Calculated properties

Experimentally, bulk HfO2 (monoclinic, P21/c) has a band gap of 5.7 eV. We ran HSE06@PBE on m-HfO₂(001) (5.2 Å thick layer) and found that its calculated bandgap energy is 6.16 eV.